Computed values

SrPdH6 (space group R-3m, no. 166) (-2.25% strain along the [0001] axis, no transverse cell relaxation) was studied in WC, where its E_strained − E_unstrained equals 1.023 meV per atom and its tension-positive uniaxial stress equals -1.520 GPa. Within PBEsol, SrMgRh2Ge2 (space group P-3m1) is found to have an intrinsic resistivity at 300 K of 20 uOhm cm.